Computed values

[r2SCAN meta-GGA] RuCo₅Hf₆ (Immm, orthorhombic): site moments (Ru) = 0.26 μB
[r2SCAN meta-GGA] Co₆MnHf₂ (Fmmm, orthorhombic): site moments (Hf) = -0.31 μB, site moments (Mn) = 2.91 μB
[r2SCAN+U] MnAgF₅ (P-1, triclinic): site moments (Ag) = -0.35 μB
[r2SCAN+rVV10] C15H16ClCuN3O2 (P-1): site moments (Cu) = 0.64 μB, site moments (Cl) = 0.05 μB
[r2SCAN meta-GGA] RuLaAsF (P4/nmm, tetragonal): site moments (La) = 0.04 μB, site moments (Ru) = 0.05 μB
[r2SCAN meta-GGA] RhNi₂CoLa₈ (P2/m, monoclinic): site moments (Co) = 0.10 μB
[r2SCAN meta-GGA] GaPtLi₄O₆ (C2, monoclinic): site moments (Pt) = 0.31 μB
[r2SCAN+rVV10] CsPu2Br5 (Immm): site moments (Pu) = 5.49 μB